Crystal	Symmetry	Method	Result
MoB-type tungsten monoboride	-	DFT-r2SCAN	C11 598 GPa; C12 242 GPa; C13 241 GPa; C33 618 GPa; C44 243 GPa; C66 269 GPa
CrPd5Se	P4/mmm	DFT-r2SCAN	C11 192 GPa; C12 128 GPa; C13 126 GPa; C33 184 GPa; C44 58.1 GPa; C66 63.5 GPa
Tb6Co2Ga	Immm	DFT-r2SCAN	C11 100 GPa; C12 33.9 GPa; C13 38.3 GPa; C22 90.3 GPa; C23 33.9 GPa; C33 93.6 GPa
monoclinic calcium zirconium titanium oxide (CaZrTi$_2$O$_7$)	C2	DFT-r2SCAN	C11 167 GPa; C12 110 GPa; C13 108 GPa; C22 150 GPa; C23 97.9 GPa; C33 191 GPa
TaMo	P4/nmm	DFT-r2SCAN	C11 410 GPa; C12 153 GPa; C13 156 GPa; C33 395 GPa; C44 64.8 GPa; C66 62.2 GPa
rhombohedral rhodium titanium telluride (RhTi$_3$Te$_6$)	R-3	DFT-r2SCAN	C15 4.5 GPa
TaFeB2	Pnma	DFT-r2SCAN	C44 225 GPa; C55 163 GPa; C66 227 GPa
orthorhombic calcium molybdenum nitride (Ca$_5$MoN$_5$)	Pbcm	DFT-r2SCAN	C11 166 GPa; C12 43.5 GPa; C13 56.3 GPa; C22 201 GPa; C23 45.0 GPa; C33 166 GPa
Nd4Cu2O7	C2/m	DFT-r2SCAN	C44 72.6 GPa; C55 45.2 GPa; C66 37.9 GPa; C15 9.2 GPa; C25 -18.5 GPa; C35 -30.0 GPa
monoclinic Co(O$_2$)F$_2$	P2/c	r²SCAN+U+rVV10	C46 -1.5 GPa
monoclinic Mg-Bi compound MgBi$_2$	C2/m	r²SCAN+rVV10	C11 42.8 GPa; C12 30.4 GPa; C13 27.3 GPa; C22 47.8 GPa; C23 33.1 GPa; C33 48.9 GPa
monoclinic KBN$_2$H$_6$	P2$_1$	r²SCAN+rVV10	C44 13.9 GPa; C55 10.7 GPa; C66 13.2 GPa; C15 -0.3 GPa; C25 2.9 GPa; C35 2.5 GPa